Calculated properties

| Compound | Symmetry | Functional | Remark | Energy of mixing from Bi4Se3Te3 and Bi4S3Te3 in the R3m structure [meV/atom] |
|---|---|---|---|---|
| Bi₄SeS₂Te₃ | Pm, #6 | HSE06+D3(BJ) | doubtful: it includes the strain energy of another functional's geometry | 1.399 |